formula, system, functional, remark, ¹⁷O quadrupolar coupling constant C_Q [MHz]
amorphous InGaZnO4 (cooled at 270 K/ps), "O atom (bonded to 2 In and 2 Ga; 3.96 Å from the defect) at interstitial H (charge -1; as a hydroxyl; nearest metals Ga at 2.5 Å, Ga at 2.6 Å, Zn at 2.6 Å, In at 2.7 Å and Ga at 2.8 Å)", HSE06 on r²SCAN geometries, "such values missed their lab check; a learned potential made the glass; it may ionize in a larger cell; metals trap two of the electrons, and in HSE06 such forms are almost never as stable as charge +1; includes a lasting rearrangement of the glass", 5.54